When interstitial Sc in diamond cubic Si in Fd-3m (charge +1, spin 1, about C3v symmetry, nucleus: Si with 4 Si at 2.32 to 2.49 Å and 1 Sc at 2.51 Å, 2.51 Å from the atom with the most spin, mean of 3 alike) is calculated with DFT-HSE06 (remark: the ground state is unsure; the isotropic part lacks core polarization), the ²⁹Si a_iso is -25.7 MHz and the anisotropic HF interaction constant b for ²⁹Si (defined by A∥ = a + 2b) is -1.89 MHz.